Calculated properties

[DFT-HSE06] K-Na-Bi compound K₂NaBi (F4̄3m), lattice fixed to that of K₂NaSb: mean nearest-neighbour distance = 3.519 angstrom, avg. NN distance at the Bi site (8 neighbors) = 3.519 angstrom
[DFT-PBEsol] CsNaGe₂F₆ (Pm): bulk modulus = 8 GPa
[DFT-r2SCAN] sodium indium phosphide Na₃InP₂ (Ibam), (001) plane strained biaxially by -3%: longest Na–neighbour distance in the first coordination sphere = 3.523 angstrom, ε⊥ (normal to the (001) plane) = 2.657 %
[DFT-r2SCAN] Mo-Ir-Cu-Al compound MoIr₂CuAl₄ (P4mm): E_form = -0.59 eV atom⁻¹
[SevenNet-l3i5 (machine-learned potential)] iron cobalt antimonide FeCo₂Sb (I4/mmm): elastic constant C44 = 50.57 GPa, VRH Poisson's ratio = 0.407, aggregate compressional wave velocity VP = 4.700 km s⁻¹, transverse elastic wave velocity in the polycrystal = 1.858 km s⁻¹, elastic Debye temperature θD = 264.4 K
[r2SCAN+D3(BJ)] Ga₂SeS (R3m), uniaxially strained by +0.5% along [11̄00]: frequency of the lowest Γ-point optical mode (negative values denote imaginary frequencies) = 20.18 cm⁻¹
[DFT-HSE06] indium gallium aluminum nitride InGa₂Al₃N₆ (P3m1): computed lowest direct band-gap energy E_dir = 2.610 eV
[TM] CuIn₃N₂S₂ (P4̄m2): E_form = -0.20 eV atom⁻¹